{"formula": "O-transfer step from adsorbed CO2 to the Ir(100) surface, CO2* → CO* + O*", "xc": "RPBE//rev-vdW-DF2", "remark": "the top lies below the separated reactants or products", "transition-state level on the energy profile, with the gas-phase reactant as zero [eV]": 0.60}
{"formula": "non-crystalline SiC hydrogenated to 42 at.% H (cell formula Si40C44H60)", "case": "reaction Si-CH3 + HBr → Si-Br + CH4 of one molecule with one Si-CH3 bond, bond with the minimum transition-state energy among those sampled", "xc": "r2SCAN on r2SCAN+rVV10 geometries", "remark": "barely checked against measurements; the glass is a bond-switching model; probably about 0.2 eV too low, to judge by coupled cluster on molecules; a higher saddle may lie on the way", "E_act with respect to the molecule's most favorable state next to the bond [eV]": 0.70}
{"formula": "aqueous cleavage of the Zn-O bond of Zn(OH)(H2O)2-OSn(OH)3 (a cluster model of an oxide of In, Ga, Zn or Sn, such as IGZO or ITO) by H2O2 (keeping its O-O bond)", "case": "3 additional explicit water molecules, 1 M etchant, pathway in which the metal first binds the incoming group", "xc": "r2SCAN-D4/SMD//B3LYP-D4", "remark": "this method missed its lab check; in ωB97M-V/SMD it lies below a neighboring minimum, so is no barrier from that side; includes the metal's uptake of water; the metal may hold too few waters; forms with a further bridge, which can be much lower, were left out", "ΔG‡(TS2, H transfer) measured from the separated reactants at 25 °C [kJ mol⁻¹]": -112.1}
{"formula": "α-cristobalite SiO2(101) with 4.9 single silanols per nm²", "case": "band of the Si-O stretch of OH bonded to Si (mixed with the bend of OH bonded to Si; motion of the slab's own bonds; 6 modes per cell) at the reacting site before the step Ru(chd)(CO)3 → Ru(chd)(CO)2* + CO (chd = 1,3-cyclohexadiene), 1.6 nm² cell", "xc": "rev-vdW-DF2", "remark": "not checked against measurements", "per-cell infrared absorption intensity for light polarized normal to the surface [km/mol]": 400}
{"formula": "the reaction Ru(C2H5)Cp(CO)2* + H* → Ru(C2H5)(CO)2* + CpH* on Ru(10-11)", "xc": "RPBE//rev-vdW-DF2", "remark": "this method puts whole depositions too far uphill", "reaction energy at infinite separation of the adsorbed species [eV]": -0.85}
{"formula": "GaN", "sg": "F-43m, cubic", "case": "pure shear stress on the (111) plane in the [1-10] direction", "xc": "r2SCAN meta-GGA", "volume strain εV under 38.5% applied shear strain [%]": -5.4, "volume strain εV under 42% applied shear strain [%]": -6.6}
{"formula": "short-circuited Ru(0001)/Hf0.5Zr0.5O2(111)/Ru(0001) capacitor with a polar Pca2_1 film", "case": "6 cation planes thick, ordered alloy, hcp Ru strained to fit the film, abrupt single-domain model, polarization counted from cubic fluorite, with Hf in place of all the outermost cations at its top interface, polarized toward the top interface", "xc": "RPBE on r2SCAN+rVV10 geometries", "remark": "not checked against measurements", "ΔΦBn (top interface, vs. stoichiometric interface) [eV]": -0.11}
{"formula": "bare Pt(111)", "case": "ordered monolayer of the thiol C11H25NS (R-SH → RS* + ½ H2, R = 11-aminoundecyl)", "xc": "optB88-vdW on rev-vdW-DF2 geometries", "remark": "not checked against measurements; a small difference, which magnifies errors", "energy change per molecule added on taking the packing density from 3.75 to 4.28 per nm² (negative if energy is released) [eV]": -2.3, "energy change per molecule added on taking the packing density from 4.28 to 5.00 per nm² (negative if energy is released) [eV]": -2.1}
{"formula": "splitting of surface-bound SiH2I2 into surface-bound SiHI2 and H on the Ni/Si-terminated (111) face of NiSi already carrying 7.8 adsorbed nickel atoms per square nanometer", "case": "in-plane cell area 1.16 nm²", "xc": "rev-vdW-DF2", "remark": "this method missed its lab check on clean surfaces' barriers; an adsorbate has partly split; an adsorbed state may be short-lived; the path may rise further; only an estimate, as no saddle converged; further bonds break past the saddle; the top lies below the separated reactants or products", "Ea of the reverse step, with the products adsorbed apart as the reference [eV]": -0.19}
{"formula": "fluorinated (111) facet of bixbyite Y2O3 carrying 3.1 F per square nanometre", "case": "reaction Y(OCH3)* + 2 F* → Y vacancy + YF2(OCH3)(g) at a top Y atom (originally bonded to 3 O and 3 F), surface area of 1.94 nm² per cell", "xc": "r2SCAN+rVV10", "remark": "not checked against measurements", "energy required for desorption of the etch product [eV]": 8.74}
{"formula": "m-HfO2", "case": "complex formed by a substitutional F impurity at the O site and a substitutional Ba impurity at the Hf site, at the O site with 3 Hf neighbors (average distance 2.08 Å), spin moment 1 μB in the +2 charge state and 0 μB in the +1 charge state", "xc": "DD-r2SCAN", "remark": "the host also self-traps holes; such values missed their lab check", "vertical valence-band-to-defect transition energy, initial charge +2 [eV]": 2.55}
{"formula": "CO adsorbed on TiN(111), with a full layer of F in the places of the next N", "case": "coverage 1.08 per nm², intact", "xc": "r2SCAN+rVV10", "remark": "an idealized termination; a bond of the surface opens", "adsorbate net charge from Bader analysis [e]": -1.35, "change in surface work function due to the adsorbate [eV]": 0.70}